- SrHg7Zn24Se32 (Cm): HSEsol E_form -0.76 eV per atom
- perovskite-type Sc3InB: r²SCAN E_form -0.49 eV per atom
- LaYSc2Te6 (P2_1/m): r²SCAN+rVV10 E_form -1.61 eV per atom
- simple cubic elemental antimony, NSP calculation: r²SCAN+rVV10 E_form 0.05 eV per atom [expt.: Sb (amorphous, IV, explosive): formation enthalpy 2.54 kcal/mol (298 K, relative to crystalline Sb III)]
- ZrCo4Ga3 (P4/mmm): r²SCAN E_form -0.29 eV per atom
- Ac4AsTe3 (Cmmm): r²SCAN+rVV10 E_form -1.81 eV per atom
- HfTiN2 (R-3m): r²SCAN+rVV10 E_form -1.98 eV per atom
- Sc3S (Cmcm): r²SCAN+rVV10 E_form -1.02 eV per atom